First-principles data

With transition-state theory on r2SCAN+rVV10 (no better than guessing on published processes), we obtain for the initial uptake of bis(ethylcyclopentadienyl)ruthenium after the inhibitor diethyl sulfide (100 Pa; a layer with a one-molecule gap in each cell wherever it stays) on bare Cu(111) versus methylated amorphous SiO2 (a model of SiOCH), with 2.8 Si-CH3 and 1.4 OH per nm² (precursor at 10 Pa) (remark: this method missed its lab check on sticking probabilities; first steps on ideal surfaces, not a film's selectivity; one patch of a glass that a learned potential made; the limits are for a further step that takes 1 s or no time; the slab may have a lower form; this approach missed its lab check on selectivity; uptake on Cu(111) is rough; uptake on SiOCH may be too high) a lower limit of log10 of the uptake-rate ratio Cu(111)/SiOCH at 150 °C of 16.4 and an upper limit of the log10 uptake-rate ratio Cu(111)/SiOCH at 150 °C of 22.8.